DFT results

Q: What does transition-state theory on HSE06-D3(BJ)//r2SCAN+rVV10 give for the reaction O-H* + CoCp(CO)2 → O-Co(CO)2* + CpH (CoCp(CO)2 = dicarbonyl(cyclopentadienyl)cobalt) on amorphous SiO2 with 4.1 OH per nm² (1.45 nm² cell, gas at 10 Pa) (remark: not checked against measurements; one patch of a glass that a learned potential made; other bonds change too; the slab has a lower form)?
A: The Arrhenius activation energy of desorption of the gaseous product (250 °C) is 0.55 eV and the log10 of the rate constant of desorption of the gaseous product in s⁻¹ (250 °C) is 10.9.